First-principles data

double perovskite Ba₂ScTaO₆ in Fm-3m
functional: an optimally tuned hybrid (PBE-based, with a spin-orbit correction)
theoretical lowest direct band gap minus fundamental band gap from the optimally tuned hybrid: 0.00 eV

B1 Be2 Cu1 S4 in P-42m
functional: r2SCAN
mean atomic volume: 14.3 Å^3/atom

Al5 Ga2 P5 S3 in Pmc2₁
functional: r²SCANh
high-frequency dielectric constant: 6.29
min. optical phonon freq. (Γ point): 61 cm-1
wavenumber of the highest vibrational mode at the Brillouin zone center with TO–LO splitting: 554 cm-1

Bi2 O3 in I-43d
functional: HSE06 with spin-orbit coupling where it matters, at 300 K
HSE06 electron DOS mass: 8.87 m0

Cs1 Gd2 Na1 S4 in R-3m, (0001)-oriented surface
functional: r²SCAN+rVV10
remark: may be polar
surface energy σ: 1.37 J/m^2

Ga1 La1 N2 in I-42d
functional: at 0 K, r²SCAN
max. clamped EO coefficient rij: 5.89 pm/V
maximum clamped EO figure of merit n³r/εr (εr in the field direction): 5.04 pm/V
clamped (n³r)_max: 124.9 pm/V

As2 Sc5 Te4 in P2/m, (11-1)-oriented surface
functional: r2SCAN
WF: 4.42 eV

Sc4MgRu3 in Im-3m
functional: Meep, on r²SCAN
WGP extinction ratio at λ = 365 nm: 35.8 dB
TM transmittance of the wire grid at 365 nm: 65 %

Ga6 Mo1 O12 in R-3
functional: r2SCAN
density ρ: 6.20 g/cm^3
E_coh per atom: 4.93 eV/atom

In6 O12 W1 in R-3
functional: r²SCAN with the gap of HSE06, with independent particles
film k at 633 nm: 0.00
real part of the film's complex refractive index at 633 nm: 2.17

In1 N4 P1 Zn2 in Pmn2₁
functional: HSE06
magnetization M: 0.00 Bohr magnetons per atom

NaSbSe2 in C2/c
functional: r2SCAN
enthalpy of formation: -0.76 eV/atom

Cd2 Ge1 Se2 Sn2 Te3 in R3m
functional: r²SCANh
theoretical electronic band gap: 1.28 eV

Ga3AlO6 in R-3, carriers: electrons
functional: HSE06 with spin-orbit coupling where it matters, over all directions
me*: 0.30 m0

Pb2P2Se6 in R-3
functional: r2SCAN
G: 6 GPa
Young's modulus (Y): 16 GPa

B1 C14 N1 Si16 in Pmm2, (121)-oriented surface
functional: r2SCAN
remark: may be polar
surface energy σ: 3.07 J/m^2

CoNi in Pm-3m
functional: r2SCAN
density ρ: 8.91 g/cm^3
E_compound − E_competing phases: 155 meV per atom
E_coh per atom: 4.53 eV/atom
density of states at the Fermi energy: 1.04 per eV per atom

delafossite CuRhO₂, (01-12)-oriented surface
functional: r²SCAN+U
ionization potential (IP): 4.92 eV

NaInSb3As in Pnma, temperature: 300, bands: hse06, carriers: electrons, doping: 19
functional: AMSET without the carriers' screening of phonons (r²SCAN's bands fitted to HSE06's, with spin-orbit coupling)
thermoelectric power from AMSET for 10¹⁹ electrons/cm³ at 300 K: -256 μV K⁻¹
n-type PF_max at 300 K calculated with AMSET: 8.9 μW/(cm K²)
AMSET power factor at 300 K and optimal electron doping along the most favourable axis: 15.3 μW/(cm K²)
best-to-worst-axis S²σ ratio at 300 K from AMSET, at the electron concentration that maximizes the best-axis S²σ: 6.8
maximum figure of merit zT under electron doping at 300 K using an assumed lattice thermal conductivity: 0.20

TiVB4 in P6/mmm
functional: r2SCAN
density ρ: 4.84 g/cm^3
E_compound − E_competing phases: 4 meV per atom
E_coh per atom: 6.63 eV/atom
density of states at the Fermi energy: 0.31 per eV per atom

akimotoite (MgSiO3) in R-3
functional: r2SCAN
lattice thermal conductivity κa at 300 K from r2SCAN BTE calculations: 28.12 W m-1 K-1
phonon thermal conductivity along b at 300 K from r²SCAN Boltzmann transport calculations: 28.12 W m-1 K-1
c-axis κ_lat at 300 K from first-principles Boltzmann transport (r²SCAN): 20.16 W m-1 K-1
phonon mean free path at which the normalized cumulative κL reaches 0.5 (BTE with r2SCAN, T = 300 K): 51.6 nm
lattice contribution to the thermal conductivity at 300 K (directional average, single isotope per element, r2SCAN + BTE): 25.99 W m-1 K-1
four-phonon scattering rate of heat-carrying phonons normalized to their total rate at 300 K (Boltzmann equation, r2SCAN functional): 2.6 %
measured: MgSiO3 (enstatite, Pbca): thermal conductivity = 4.34 W/(m K) (293 K), thermal conductivity = 4.47 W/(m K) (293 K)

ScGa2RhO6 in P21/m, (100) surface
functional: r2SCAN
surface energy σ: 0.69 J/m^2

Se3 Sr1 in P4₂/ncm
functional: r²SCAN+rVV10
mean atomic volume: 26.3 Å^3/atom

Co1 Fe6 in R-3m
functional: r2SCAN
enthalpy of formation: -0.07 eV/atom

Al1 Hf2 N5 Zn2 in R3m, temperature: 300, grain: 20
functional: Boltzmann equation in PET-OMat, on a structure that the potential relaxed and DFT didn't
MLIP-BTE ⟨κ_lat⟩ at 300 K: 11.07 W m-1 K-1
lattice contribution to the thermal conductivity at 300 K, maximum over all directions (Boltzmann transport, machine-learnt potential): 14.09 W m-1 K-1
LTC in the most thermally resistive direction at 300 K from the phonon Boltzmann equation with MLIP force constants: 5.02 W m-1 K-1
κL anisotropy (max/min) at 300 K from the phonon BTE with an ML potential: 2.81
direction-averaged LTC in the isotopically pure limit at 300 K (MLP-based phonon BTE): 11.20 W m-1 K-1
MLIP-BTE average phonon linewidth normalized by frequency at 300 K: 2.73 %

LiWO2 in C2/c
functional: r²SCAN+U
K0: 100 GPa

MgCu2 in Fd-3m
functional: r2SCAN
G: 33 GPa
Young's modulus (Y): 89 GPa
measured: shear modulus = 36 GPa (Voigt average from measured stiffnesses)

S5 Sc2 Ti1 in C2/m
functional: rev-vdW-DF2
theoretical electronic band gap: 0.53 eV

spinel MgIn₂O₄, (311)-oriented surface
functional: r2SCAN
remark: may be polar
surface energy σ: 1.50 J/m^2

BaC6 in P63/mmc
functional: r2SCAN
ρph(300 K) along the most conductive axis: 6.40 μΩ cm
maximum-to-minimum directional resistivity ratio: 4.16
r2SCAN electron-phonon resistivity at 77 K in the Ziman approximation: 1.40 μΩ cm
temperature coefficient of the phonon-limited resistivity at 300 K in r2SCAN: 0.439 % per K
Drude relaxation time at 300 K (r2SCAN): 16.8 fs
ħω_p (r²SCAN): 5.83 eV

Cd1 Cu3 in P6₃/mmc
functional: r2SCAN
magnetization M: 0.00 Bohr magnetons per atom

BONH2 in Cc
functional: r2SCAN
G: 79 GPa
Young's modulus (Y): 181 GPa